DFT results

- Si2H6 on TiN(111) with the next N layer replaced by a full layer of O, coverage 1.08 per nm², reacted: split into 2 × SiH3 (on O), 1 Si-Si bond opened: r2SCAN+rVV10 (remark: not checked against measurements; an idealized termination; other products may be lower) adsorption energy with surface reaction, referenced to the gas-phase molecule (exothermic negative) -1.67 eV
- CF3COOH adsorbed on amorphous Al2O3 with 7.2 OH per nm², coverage 0.90 per nm², reacted: split into C2O2F3 (on Al) and H (on O), 1 O-H bond opened: ωB97M-V//r2SCAN+rVV10 (remark: not checked against measurements; one small patch, and a learned potential made the glass; the surface is metastable, as it has a lower form; other products may be lower) adsorption energy with surface reaction, referenced to the gas-phase molecule (exothermic negative) -1.73 eV
- InMe3 adsorbed on bare Ti(0001), coverage 0.84 per nm², reacted: split into InCH3 (on Ti) and 2 × CH3 (on Ti), 2 In-C bonds opened: rev-vdW-DF2 (remark: the same calculation in r2SCAN+rVV10 missed its lab check; the program warned about an electronic state; other products may be lower) adsorption energy with surface reaction, referenced to the gas-phase molecule (exothermic negative) -4.87 eV
- SiCl4 on clean diamond(100) with an (2×1) reconstruction of unbuckled dimers, coverage 0.99 per nm², reacted: split into SiCl3 (on C) and Cl (on C), 1 Si-Cl bond opened: r2SCAN+rVV10 (remark: this method missed its lab check; other products may be lower) adsorption energy with surface reaction, referenced to the gas-phase molecule (exothermic negative) -2.04 eV
- SiMe2Cl2 adsorbed on bare cubic TaN(100), distorted, coverage 0.65 per nm², reacted: split into SiC2H6Cl (on Ta) and Cl (on Ta), 1 Si-Cl bond opened: r2SCAN+rVV10 (remark: this method missed its lab check; the thin slab distorts; the surface is metastable, as it has a lower form; other products may be lower) adsorption energy with surface reaction, referenced to the gas-phase molecule (exothermic negative) -3.05 eV
- SiCl2 on am-SiO2 with a surface OH concentration of 4.1×10¹⁴ cm⁻², coverage 0.69 per nm², reacted: its Si on 1 O and 1 Si, inserted into a surface bond, and in the surface 1 Si-O bond opened: rev-vdW-DF2//r2SCAN+rVV10 (remark: the same calculation in r2SCAN+rVV10 missed its lab check; one small patch, and a learned potential made the glass; the surface is metastable, as it has a lower form; other products may be lower) adsorption energy with surface reaction, referenced to the gas-phase molecule (exothermic negative) -1.71 eV
- SiBr4 adsorbed on the clean C54 TiSi2(001) surface, coverage 0.64 per nm², reacted: split into SiBr2 (on Si and Ti) and 2 × Br (on Ti), 2 Br-Si bonds opened: r2SCAN+rVV10 (remark: not checked against measurements; the thin slab distorts; the surface is metastable, as it has a lower form; other products may be lower) adsorption energy with surface reaction, referenced to the gas-phase molecule (exothermic negative) -4.35 eV
- SiCl4 adsorbed on hydroxylated bixbyite Y2O3(111), with 3.1 bridging OH per nm², coverage 0.52 per nm², reacted: split into SiCl3 (on O and Y) and Cl (on Y), 1 Si-Cl bond opened: HSE06-D3//r2SCAN+rVV10 (remark: not checked against measurements; other products may be lower) adsorption energy with surface reaction, referenced to the gas-phase molecule (exothermic negative) -4.49 eV
- SiH4 adsorbed on bare monoclinic ZrO2(-111), coverage 0.75 per nm², reacted: split into SiH3 (on O) and H (on Zr), 1 Si-H bond opened: rev-vdW-DF2//r2SCAN+rVV10 (remark: not checked against measurements; other products may be lower) adsorption energy with surface reaction, referenced to the gas-phase molecule (exothermic negative) -0.59 eV
- SiCl4 adsorbed on Ge(100)-(2×1) with one OH and one H per dimer, all OH on the same side of the row, coverage 0.78 per nm², reacted: split into SiOHCl3 (with OH from the surface, unbound) and Cl (on Ge), 1 Si-Cl bond opened: rev-vdW-DF2//r2SCAN+rVV10 (remark: not checked against measurements; other products may be lower) adsorption energy with surface reaction, referenced to the gas-phase molecule (exothermic negative) -1.44 eV
- AlMeCl2 adsorbed on Si(100)-(2×1), with one Cl on each dimer atom, coverage 0.85 per nm², reacted: split into AlCl3 (with Cl from the surface, unbound) and CH3 (on Si), 1 Al-C bond opened: rev-vdW-DF2//r2SCAN+rVV10 (remark: not checked against measurements; counts from the monomer, though the vapour can be largely dimers; other products may be lower) adsorption energy with surface reaction, referenced to the gas-phase molecule (exothermic negative) -0.91 eV
- HF adsorbed on bare rutile-phase TiO2(110), coverage 0.87 per nm², reacted: split into F (on Ti) and H (on O), 1 F-H bond opened: rev-vdW-DF2//r2SCAN+rVV10 (remark: not checked against measurements; depends on the slab's thickness) adsorption energy with surface reaction, referenced to the gas-phase molecule (exothermic negative) -1.48 eV
- H2Se adsorbed on bare NiAl(110), coverage 1.08 per nm², reacted: split into Se (on Al and Ni) and 2 × H (on Ni), 2 Se-H bonds opened: rev-vdW-DF2 (remark: the same calculation in r2SCAN+rVV10 missed its lab check; other products may be lower) adsorption energy with surface reaction, referenced to the gas-phase molecule (exothermic negative) -2.77 eV
- HF adsorbed on bare TaC(100), coverage 0.78 per nm², reacted: split into F (on Ta) and H (on Ta), 1 F-H bond opened: RPBE (remark: the same calculation in r2SCAN+rVV10 missed its lab check; other products may be lower) adsorption energy with surface reaction, referenced to the gas-phase molecule (exothermic negative) -1.29 eV
- trimethyl gallium adsorbed on the bare (10-10) facet of AlN, coverage 1.08 per nm², reacted: split into GaCH3 (on Al and N) and 2 × CH3 (on Al), 2 Ga-C bonds opened: rev-vdW-DF2//r2SCAN+rVV10 (remark: not checked against measurements; other products may be lower) adsorption energy with surface reaction, referenced to the gas-phase molecule (exothermic negative) -2.36 eV
- H2S adsorbed on fluorinated bixbyite In2O3(111) with 3.4 bridging F per nm², coverage 0.56 per nm², reacted: split into SH (on In) and H (on O), 1 S-H bond opened: RPBE-D3//r2SCAN+rVV10 (remark: not checked against measurements; other products may be lower) adsorption energy with surface reaction, referenced to the gas-phase molecule (exothermic negative) -0.79 eV
- SiMe3Cl adsorbed on Ir(111), with a quarter layer of O in fcc hollows (2×2), coverage 0.98 per nm², reacted: split into SiC3H9 (on O) and Cl (on Ir), 1 Si-Cl bond opened: r2SCAN+rVV10 (remark: not checked against measurements; other products may be lower) adsorption energy with surface reaction, referenced to the gas-phase molecule (exothermic negative) -1.62 eV
- AlCl3 on hydroxyl-covered β-Ga2O3(010), terminal OH density 5.8 nm⁻², bridging OH density 5.8 nm⁻², coverage 0.73 per nm², reacted: split into AlCl2 (on O) and Cl (on Ga), 1 Al-Cl bond opened: rev-vdW-DF2//r2SCAN+rVV10 (remark: not checked against measurements; counts from the monomer, though the vapour can be largely dimers; other products may be lower) adsorption energy with surface reaction, referenced to the gas-phase molecule (exothermic negative) -2.72 eV
- AlMe3 adsorbed on β-Si3N4(0001) with 6.0 F and 6.0 NH per nm², coverage 0.67 per nm², reacted: split into AlC2H6F (with F from the surface, unbound) and CH3 (on Si), 1 Al-C bond opened: rev-vdW-DF2//r2SCAN+rVV10 (remark: not checked against measurements; counts from the monomer, though the vapour can be largely dimers; other products may be lower) adsorption energy with surface reaction, referenced to the gas-phase molecule (exothermic negative) -0.88 eV
- InMe3 adsorbed on bare CoSi2(111), ending in a Si-Co-Si trilayer, coverage 0.91 per nm², reacted: split into InCH3 (on Co and Si), CH3 (on Co and Si) and CH3 (on Si), 2 In-C bonds opened: vdW-DF2 (remark: not checked against measurements; other products may be lower) adsorption energy with surface reaction, referenced to the gas-phase molecule (exothermic negative) -2.54 eV
- AlMe3 adsorbed on bare wurtzite ZnO(10-10), coverage 0.75 per nm², reacted: split into AlC2H6 (on O and Zn) and CH3 (on Zn), 1 Al-C bond opened: rev-vdW-DF2//r2SCAN+rVV10 (remark: not checked against measurements; counts from the monomer, though the vapour can be largely dimers; other products may be lower) adsorption energy with surface reaction, referenced to the gas-phase molecule (exothermic negative) -2.53 eV
- GaMe3 adsorbed on bare α-MoO3(010), coverage 0.77 per nm², reacted: split into GaCH3 (on O) and C2H6 (unbound), 2 Ga-C bonds opened and 1 C-C bond formed: RPBE-D3//r2SCAN+rVV10 (remark: not checked against measurements; electrons probably enter the slab's conduction band, so it's sensitive to the cell and method; other products may be lower) adsorption energy with surface reaction, referenced to the gas-phase molecule (exothermic negative) -1.61 eV
- Si2Cl6 on p(2×2)-O/Ru(0001), 0.25 ML O in hcp hollows, coverage 0.99 per nm², reacted: split into Si2Cl4 (on O and Ru) and 2 × Cl (on Ru), 2 Si-Cl bonds opened: vdW-DF2 (remark: not checked against measurements; other products may be lower) adsorption energy with surface reaction, referenced to the gas-phase molecule (exothermic negative) -2.06 eV
- HCl(ads) on clean Rh(111), coverage 1.01 per nm², reacted: split into Cl (on Rh) and H (on Rh), 1 Cl-H bond opened: r2SCAN+rVV10 (remark: this method missed its lab check; other products may be lower) adsorption energy with surface reaction, referenced to the gas-phase molecule (exothermic negative) -2.08 eV